When the reaction cyclo[CH2CH2CHCHCH]* → CpH* + H* on Al-terminated D023-ZrAl3(110) is calculated with r2SCAN+rVV10//rev-vdW-DF2 (remark: not checked against measurements), the reaction energy (each species adsorbed separately) is 0.34 eV.
When the reaction Rh(acac)(cod)* → Rh(acac)* + cod* on Rh(211) (acac: acetylacetonate, cod: 1,5-cyclooctadiene) is calculated with rev-vdW-DF2 (remark: this method puts whole depositions too far uphill), the reaction energy (each species adsorbed separately) is -0.59 eV.
When the reaction O-H* + O-Ti(NEtMe)3* → (O)2Ti(NEtMe)2* + HNEtMe (later ligand exchange; following O-H* + Ti(NEtMe)4 → O-Ti(NEtMe)3* + HNEtMe; the grafted Ti is bonded to one O of the surface) on hydroxylated TiO2 (anatase) (001), 4.7 terminal OH/nm^2 (in-plane supercell area 1.28 nm²) is calculated with RPBE//r2SCAN+rVV10 (remark: not checked against measurements; may be largely strain; the starting surface has a lower form), the reaction energy (to the separated products) is -0.82 eV, the reaction energy (to the adsorbed products, before desorption) is 0.06 eV and the desorption energy of the gaseous product is -0.88 eV.
We ran rev-vdW-DF2 on the reaction Al(N(CH3)2)2* + CuI* → Al(N(CH3)2)2I* + Cu* on Al/Cu-terminated θ-CuAl2(101) (remark: this method puts whole depositions too far uphill) and found that its reaction energy (each species adsorbed separately) is -0.32 eV.